{"formula": "Co5Pt4", "case": "(110) film, about 11 Å thick ({100} on the underlying cubic axes), with Ni for the outermost Co", "xc": "DFT-PBEsol", "magnetic moment per atom [μB per atom]": 1.06}
{"formula": "Pd2NiAu3Sn6", "sg": "C2/m", "case": "(110) surface, 8.1 Å film", "xc": "optB86b-vdW", "electronic density of states near the Fermi level (within about 0.2 eV) [states/eV per atom]": 0.552}